Crystal; Space group; Case; Functional; Remark; Result
m-ZrO2; -; nearest-neighbor La_{Zr}–C_{O} pair, charge +3, at a 3-fold site of O, C1 symmetry, local vibrational mode: the 3rd highest of 3; r2SCAN meta-GGA; "its lab check passed, but had no case like this; the structure may be metastable in r2SCAN"; ¹²C→¹³C isotope shift of the harmonic frequency for the defect's C atom -5.2 cm-1
diamond-cubic Ge; -; nearest-neighbor O_{i}–N_{Ge} pair, at the measured lattice, charge 0, C1 symmetry, local vibrational mode: the highest of 4, an asymmetric Ge-O-Ge stretch; r2SCAN meta-GGA; the cell may be too small; Δω_harm (¹⁶O → ¹⁸O at the defect O) -42.8 cm-1
wurtzite GaN; -; nearest-neighbor V_{Ga}–B_{Ga} pair, charge -1, C1 symmetry, local vibrational mode: the highest of 6 found about its light atoms; r2SCAN meta-GGA; -; "Δω_harm (¹¹B→¹⁰B at defect B) 21.1 cm-1; ν_harm(¹⁵N) − ν_harm(¹⁴N) for substitution of one N at a distance of 1.59 Å from the defect B -4.6 cm-1"
quartz-type GeO2; -; nearest-neighbor V_{O}–P_{Ge} pair, charge -1, C1 symmetry, local vibrational mode: the 2nd highest of 7, mainly a stretch of O-P; r2SCAN meta-GGA; its lab check passed, but had no case like this; harmonic isotopic shift on replacing ¹⁶O with ¹⁸O at a site 1.55 Å from the defect's P -35.4 cm-1
bixbyite In2O3; #206; nearest-neighbor F_{O}–C_{O} pair, charge -1, C1 symmetry, local vibrational mode: the highest of 3; r2SCAN meta-GGA; its lab check passed, but had no case like this; ¹²C→¹³C isotope shift of the harmonic frequency for the defect's C atom -27.1 cm-1
2H-WSe2; -; nearest-neighbor H_{i}–Cl_{Se} pair, 2H polytype, at the measured lattice, charge 0, Cs symmetry, local vibrational mode: the highest of 3, mainly a stretch of W-H; r2SCAN meta-GGA; -; "harmonic frequency shift on replacing the defect's hydrogen with deuterium -689.0 cm-1; ν(H)/ν(D) (harmonic, H → D at the defect) 1.410"
zinc-blende AlAs; F-43m; C on As's site next to Te on As's site, charge 0, Cs symmetry, local vibrational mode: the 13th highest of 13 found about its light atoms, mostly of atoms other than the defect's C, in a phonon gap; r2SCAN meta-GGA; "its lab check passed, but had no case like this; further local modes may be missing"; ¹²C→¹³C isotope shift of the harmonic frequency for the defect's C atom -0.5 cm-1
wurtzite ZnO; P63mc; Li on Zn's site next to interstitial Li, charge 0, Cs symmetry, local vibrational mode: the highest of 8, shared by the defect's Li and Li; r2SCAN meta-GGA; "its lab check passed, but had no case like this; the structure may be metastable in r2SCAN"; harmonic wave-number shift on replacing ⁷Li by ⁶Li at both of the defect's Li 44.0 cm-1
ordered Hf0.5Zr0.5O2; #7; nearest-neighbor Si_{Hf}–La_{Zr} pair, polar orthorhombic phase, Hf and Zr in alternate (001) planes, charge -1, C1 symmetry, local vibrational mode: the highest of 3, mainly a stretch of O-Si; r2SCAN meta-GGA; its lab check passed, but had no case like this; "harmonic vibrational frequency shift on substituting ³⁰Si for the defect's ²⁸Si -7.2 cm-1; harmonic isotopic shift on replacing ¹⁶O with ¹⁸O at a site 1.66 Å from the defect's Si -24.0 cm-1"
zinc-blende GaAs; -; nearest-neighbor Mg_{Ga}–B_{Ga} pair, charge -1, Cs symmetry, local vibrational mode: the 6th highest of 6; r2SCAN meta-GGA; -; harmonic isotopic frequency shift on replacing ²⁴Mg with ²⁶Mg at the defect's Mg site -8.9 cm-1
cubic Sc2O3; #206; nearest-neighbor N_{O}–Al_{Sc} pair, charge +4, C1 symmetry, local vibrational mode: the 6th highest of 6 found about its light atoms; r2SCAN meta-GGA; "its lab check passed, but had no case like this; may lie within the host's longitudinal optical band"; Δω_harm (¹⁴N → ¹⁵N at the defect N) -2.2 cm-1
HfO2; #29; nearest-neighbor Zr_{Hf}–N_{O} pair, charge +3, at a 3-fold site of O, C1 symmetry, local vibrational mode: the highest of 2, mainly a stretch of O-N; r2SCAN meta-GGA; its lab check passed, but had no case like this; "Δω_harm (¹⁴N → ¹⁵N at the defect N) -19.3 cm-1; harmonic isotopic shift on replacing ¹⁶O with ¹⁸O at a site 1.45 Å from the defect's N -13.6 cm-1"
zinc-blende InP; -; nearest-neighbor Si_{In}–Cd_{In} pair, charge 0, Cs symmetry, local vibrational mode: the 6th highest of 8 found about its light atoms, in a phonon gap; r2SCAN meta-GGA; "its lab check passed, but had no case like this; further local modes may be missing"; harmonic vibrational frequency shift on substituting ³⁰Si for the defect's ²⁸Si -2.0 cm-1
zinc-blende ZnS; F-43m; P on S's site, charge +3, C1 symmetry, local vibrational mode: the highest of 4 found about its light atoms, mainly a stretch of S-P; r2SCAN meta-GGA; "the defect has a further local mode, which wasn't calculated; the cell may be too small"; Δω_harm (³²S → ³⁴S, one S at 2.17 Å from the defect P atom) -4.0 cm-1
zinc-blende GaSb; #216; nearest-neighbor H_{i}–V_{Sb} pair, charge +2, C3v symmetry, local vibrational mode: the 2nd highest of 2, a bend or wag of H across its bond to Ga, 2-fold degenerate; r2SCAN meta-GGA; -; "harmonic frequency shift on replacing the defect's hydrogen with deuterium -140.4 cm-1; ν(H)/ν(D) (harmonic, H → D at the defect) 1.399"
hafnon (HfSiO4); -; nearest-neighbor La_{Hf}–B_{Si} pair, charge 0, Cs symmetry, local vibrational mode: the 2nd highest of 3; r2SCAN meta-GGA; "its lab check passed, but had no case like this; may lie within the host's longitudinal optical band"; Δω_harm (¹¹B→¹⁰B at defect B) 27.5 cm-1
cubic Y2O3; -; nearest-neighbor V_{Y}–N_{O} pair, charge +2, C1 symmetry, local vibrational mode: the highest of 3; r2SCAN meta-GGA; its lab check passed, but had no case like this; Δω_harm (¹⁴N → ¹⁵N at the defect N) -22.6 cm-1
4H-SiC; #186; nearest-neighbor N_{i}–N_{C} pair, 4H polytype, charge +1, Cs symmetry, local vibrational mode: the 4th highest of 5, in a phonon gap; r2SCAN meta-GGA; its lab check passed, but had no case like this; ¹⁴N → ¹⁵N isotope shift of the harmonic frequency with both defect N atoms substituted -4.3 cm-1
cubic BAs; F-43m; C on As's site next to interstitial H, charge -1, C3v symmetry, local vibrational mode: the 5th highest of 7 found about its light atoms, in a phonon gap; r2SCAN meta-GGA; "its lab check passed, but had no case like this; further local modes may be missing"; "harmonic frequency shift on replacing the defect's hydrogen with deuterium -20.7 cm-1; ν(H)/ν(D) (harmonic, H → D at the defect) 1.040; ¹²C→¹³C isotope shift of the harmonic frequency for the defect's C atom -1.7 cm-1; harmonic isotope shift for ¹¹B → ¹⁰B at a B atom 1.21 Å from the defect's H 17.6 cm-1"
cubic GaP; -; nearest-neighbor O_{P}–Mg_{Ga} pair, charge 0, C3v symmetry, local vibrational mode: the 2nd highest of 2, 2-fold degenerate, in a phonon gap; r2SCAN meta-GGA; "its lab check passed, but had no case like this; the cell may be too small"; "Δω_harm (¹⁶O → ¹⁸O at the defect O) -9.3 cm-1; harmonic isotopic frequency shift on replacing ²⁴Mg with ²⁶Mg at the defect's Mg site -0.2 cm-1"
diamond cubic Si; #227; nearest-neighbor Li_{i}–Al_{Si} pair, charge 0, C3v symmetry, local vibrational mode: the only one, shared by the defect's Al and Li; r2SCAN meta-GGA; -; "harmonic isotope shift for ⁷Li → ⁶Li substitution at the defect Li site 9.7 cm-1; ²⁸Si→³⁰Si isotope shift of the harmonic frequency for one Si atom 2.37 Å from the defect's Al -2.5 cm-1"
hexagonal La2O3; #164; nearest-neighbor Zr_{La}–Si_{La} pair, charge +2, C1 but nearly Cs symmetry, local vibrational mode: the highest of 4 found about its light atoms, mainly a stretch of O-Si; r2SCAN meta-GGA; its lab check passed, but had no case like this; "harmonic vibrational frequency shift on substituting ³⁰Si for the defect's ²⁸Si -13.9 cm-1; harmonic isotopic shift on replacing ¹⁶O with ¹⁸O at a site 1.64 Å from the defect's Si -19.4 cm-1"